Simulation summary

## IrCoSi$_{4}$ (iridium cobalt silicide) in R$\bar{3}$m, Fe at the Ir position (Fe$_{\mathrm{Ir}}$), 1 out of 4
DFT (PBEsol) results
near-Fermi-level density of states (DOS, window half-width ≈ 0.4 eV): 0.380 states/eV per atom

## Ga4P2AsSb in R3m, Si substituting for Sb, 1 in 4
DFT (PBEsol) results
remark: doubtful: the moment doesn't fit the electron count, so bands are partly filled on this k-mesh
total magnetic moment per cell: 0.536 μ_B
largest local magnetic moment (spin contribution): 0.086 μ_B

## RuPt2 in Immm, neutral Pt vacancy, 27-atom cell
WC results
near-Fermi-level density of states (DOS, window half-width ≈ 0.4 eV): 1.412 states/eV per atom

## (10$\bar{1}$0)-oriented In surface in P6$_{3}$/mmc, slab thickness = 8.7 Å
revPBE+D3(BJ) results
near-Fermi-level density of states (DOS, window half-width ≈ 0.2 eV): 0.484 states/eV per atom

## C in Fd$\bar{3}$m
HSE06 hybrid DFT results
theoretical band gap: 5.34 eV
measured: band gap = 5.3 eV (diamond, 298 K)

## wurtzite InN in P63mc, (10-10) surface, 12.3 Å film
HSEsol results
electron affinity (EA): 4.81 eV
measured: InN (P63mc): electron affinity = 5.8 eV (approximate value)

## Mg3Zn2CdO6 in P31m, (10-10) surface, 5.0 Å film
r2SCAN meta-GGA results
surface energy: 1.32 J m⁻²

## Ni$_{3}$CoGeSi$_{3}$ in Pm, neutral Ge monovacancy (V$_{\mathrm{Ge}}$), vs. pure elements, 32 atoms/cell
PET-OMat-S (machine-learned potential) results
formation energy: 1.71 eV

## TiV$_{3}$Al$_{2}$C$_{2}$ (titanium vanadium aluminum carbide) in P3m1, neutral Al antisite on the vanadium site (Al$_{\mathrm{V}}$) (site 1 of 3), cell size N$_{atoms}$ = 32
r2SCAN meta-GGA results
average outward displacement of the defect's nearest neighbors: 0.050 Å
maximum atomic displacement in the host lattice: 0.050 Å

## Zn$_{2}$SSe in P3m1
DFT (PBE) results
cell volume per atom: 21.8 Å³/atom

## Ga2CO in P3m1, (11-20) surface, 5.0 Å film
PW91 results
theoretical band gap: 0.00 eV

## (110)-oriented fct PtCo surface, slab thickness = 3.8 Å
DFT (PBEsol) results
surface energy: 2.54 J m⁻²

## CuNi3Sn2 in Immm
DFT (PBEsol) results
near-Fermi-level density of states (DOS, window half-width ≈ 0.2 eV): 0.640 states/eV per atom

## ScAlO$_{3}$ (scandium aluminum oxide) in R$\bar{3}$
DFT (PBEsol) results
remark: doubtful: it includes the strain energy of another functional's geometry
formation energy from the elements: -3.29 eV per atom

## CrSeTe in P3m1, 2D sheet, 2 monolayers
vdW-DF-cx results
near-Fermi-level density of states (DOS, window half-width ≈ 0.2 eV): 0.522 states/eV per atom
DOS spin polarization near E$_{F}$: 64.19 %
largest local magnetic moment (spin contribution): 2.610 μ_B

## Co-Al compound Co$_{2}$Al$_{5}$ in P6$_{3}$/mmc, Ni at the Al position (Ni$_{\mathrm{Al}}$) (next to 10 Al and 3 Co), 1 out of 20
r2SCAN meta-GGA results
ΔE$_{sub}$: 0.76 eV

## K$_{4}$HgP$_{2}$ (potassium mercury phosphide) in R$\bar{3}$m, (11$\bar{2}$0) surface plane, slab thickness = 14.0 Å
DFT (PBE) results
remark: doubtful: it includes the strain energy of another functional's geometry
surface energy: 0.30 J m⁻²

## ScAlN2 in I41/amd, (001) surface, 8.4 Å film
RPBE results
electron affinity (EA): 2.26 eV

## PbSnO2 in P4mm, sheet, 1 layer
DFT-LDA results
remark: doubtful
electron affinity (EA): 3.37 eV

## CsCl-type SiRu
PET-OMat-S (machine-learned potential) results
formation energy from the elements: -0.62 eV per atom
measured: SiRu (phase not stated): formation enthalpy = -67 kJ/mol (298 K)

## Ta$_{2}$Mo$_{2}$O$_{11}$ (tantalum molybdenum oxide) in R$\bar{3}$m, 2D sheet, 1L
DFT (PBE) results
ionization potential (IP): 8.74 eV

## BaSrTi$_{2}$O$_{6}$ (barium strontium titanium oxide) in Cm
r²SCANh results
theoretical maximum gap around the Fermi energy: 3.164 eV
theoretical E$_{LUMO}$ − E$_{HOMO}$: 3.164 eV
measured: Ba0.5Sr0.5TiO3 (alloy, Pm-3m): optical gap = 3.2 eV (film, spin-coated at 8000 rpm on Si(100), annealed 850 C, reflectance Tauc plot)

## LiBiO3 in R-3c
DFT (PBE) results
remark: doubtful: it includes the strain energy of another functional's geometry
formation energy from the elements: -1.18 eV per atom

## NbWTe4 in P-6m2
DFT-LDA results
remark: doubtful: the average over energy may be far from the value at the Fermi level itself, and can even change the other way
near-Fermi-level density of states (DOS, window half-width ≈ 0.4 eV): 0.471 states/eV per atom